FeNiAg2 (space group P4mm) / PBEsol+SOC / magnetic moment per atom 0.84 Bohr magnetons per atom